{"compound": "Br-terminated Si(100)-(2×1) (one Br per dimer atom)", "system": "one impact of a neutral 25 eV Xe atom, incident along the surface normal, on a trajectory passing 0.93 Å from the Br atom 2.1 Å above the top and 0.70 Å from the Si atom at the top, substrate at 0 K, depth measured down from the topmost host atom, negative above it", "method": "r²SCAN molecular dynamics", "remark": "one trajectory, not a mean", "instantaneous penetration depth of the projectile at 1.3 fs [Å]": -6.22, "instantaneous penetration depth of the projectile at 11.6 fs [Å]": -5.60, "instantaneous penetration depth of the projectile at 22.3 fs [Å]": -4.95, "instantaneous penetration depth of the projectile at 33.3 fs [Å]": -4.30, "instantaneous penetration depth of the projectile at 45.7 fs [Å]": -3.67, "instantaneous penetration depth of the projectile at 48.7 fs [Å]": -3.55}
{"compound": "rearranged form of bare β-Si3N4(0001)", "system": "one impact of a neutral 25 eV Ne atom, incident along the normal, aimed at a point 0.1 Å from the highest Si atom, on a line that passes 0.10 Å from Si 0.6 Å below the top and 1.66 Å from N at the top, slab at 0 K, depths below the host's highest atom, negative above it", "method": "r²SCAN molecular dynamics", "remark": "one trajectory, not a mean", "instantaneous penetration depth of the projectile at 0.8 fs [Å]": -2.67, "instantaneous penetration depth of the projectile at 5 fs [Å]": -2.02, "instantaneous penetration depth of the projectile at 9.3 fs [Å]": -1.38, "instantaneous penetration depth of the projectile at 13.5 fs [Å]": -0.76, "instantaneous penetration depth of the projectile at 17.2 fs [Å]": -0.39, "instantaneous penetration depth of the projectile at 25.2 fs [Å]": -0.50}